Formula	System	Method	Remark	Log10 of the rate constant of crossing the barrier in s⁻¹ (from the adsorbed state, 800 °C)	Log10 of the rate constant of crossing the barrier in s⁻¹ (from the adsorbed state, 1000 °C)
Si(001)-(2×1):H at an in-plane strain of +1.5%	reaction SiCl2(g) + H* → SiHCl2* (insertion in a surface bond) at a surface Si atom, 2.44 nm² supercell	transition-state theory on HSE06-D3(BJ)//r2SCAN+rVV10	not checked against measurements	8.8	9.4